Calculated properties

DD-PBE0 on HSE06 geometries gives the point defect Cl$_\text{N}$ in wurtzite AlN (charge -1, spin 1/2, about Cs symmetry, nucleus: Al with 3 N at 1.89 to 1.99 Å and 1 Cl at 2.31 Å, with the most spin) a ²⁷Al nuclear quadrupole coupling constant (NQCC) of 6.26 MHz and a net spin within the atom's Voronoi cell of 0.234 electrons.
PBEsol on HSE06 geometries gives the (V$_\text{Al}$–V$_\text{O}$) defect complex in theta-Al$_{2}$O$_{3}$ (charge +1, spin 1, on the Al site with 4 O at a mean 1.77 Å and the O site with 3 Al at a mean 1.83 Å, about C1 symmetry, nucleus: Al with 6 O at 1.82 to 1.95 Å, part of the defect, 3.57 Å from the atom with the most spin) a ²⁷Al nuclear quadrupole coupling constant (NQCC) of 5.97 MHz and a net spin within the atom's Voronoi cell of -0.006 electrons.